Compound & Space group & Case & Theory & Calculated band gap [eV] \\
\hline
VMnZn6 & P4/mmm & -1.6% biaxial strain in the (001) plane & LDA & 0.00 \\
La$_4$CuGaO$_8$ & C2/m & - & PBEsol & 0.37 \\
ZnGeCSe & I2$_1$2$_1$2$_1$ & +1.5% (100) biaxial strain & r2SCAN & 0.39 \\
Mg$_3$ZnO$_4$ & P4/mmm & ε_[001] = -2.4%, uniaxial & GW (G0W0@PBE) & 4.58 \\